With HSE06 on r2SCAN+rVV10 geometries, we obtain for wurtzite-type AlN with scandium substituted on 41.7% of the cation sites ((0001)-oriented film at 0% biaxial strain, single Al₂₈Sc₂₀N₄₈ special quasirandom structure, lowest unconstrained polarization-switching path found for 48 formula units) a computed band gap (at the transition state) of 4.0 eV. With PBEsol, we obtain for B1-phase Al₀.₈₃Sc₀.₁₇N with Gd occupying 16.7% of cation sites (unstressed, disorder represented by a single Al₃₂Sc₈Gd₈N₄₈ quasirandom cell) (remark: the same calculation in HSE06 missed its lab check; 4f levels left out) a computed band gap (counting any defect levels) of 1.0 eV. Calculations on wz-GaN:Ca,Ge with 8.33% Ca and 8.33% Ge as percentages of all cation sites (unstressed, disorder represented by a single Ga₄₀Ca₄Ge₄N₄₈ quasirandom cell) with HSE06 (remark: this method missed its lab check) yield a computed band gap (counting any defect levels) of 2.7 eV. Calculations on perovskite-phase BaTiO₃ with Ba and O vacancies (1 and 1, respectively, per 8 formula units) (lowest-energy configuration found, relaxed to zero stress, space group Cm) with r2SCAN+rVV10 (remark: not checked against measurements) yield a computed band gap of 2.5 eV. With HSE06 on r2SCAN+rVV10 geometries, we obtain for rutile TiO₂ ((001) epi layer, imposed strain = 50% of the fully clamped value on MoO₂, sp. gr. I4̄) (remark: not checked against measurements) a computed band gap of 3.5 eV. With HSE06 on r2SCAN+rVV10 geometries, we obtain for antipolar orthorhombic (Pbca) Hf0.5Zr0.5O2 with La on 6.25% of the cation sites and compensating vacancies on 1.56% of the O sites (stress-free, one quasi-random Hf15Zr15La2O63 cell) (remark: not checked against measurements) a computed band gap (counting any defect levels) of 5.1 eV. With rev-vdW-DF2, we obtain for an antiparallel bilayer of InSe in AbbA BaaB stacking (sites lettered from the bottom, anions in capitals) (remark: not checked against measurements) a computed band gap of 1.0 eV. Calculations on Pca2_1 ZrO₂:(Al,Gd) with 3.12% Al and 3.12% Gd on the cation sublattice and 1.56% charge-compensating V_O on the O sublattice (unstressed, disorder represented by a single Zr₃₀AlGdO₆₃ quasirandom cell) with HSE06 (remark: not checked against measurements; 4f levels left out) yield a computed band gap (counting any defect levels) of 5.3 eV.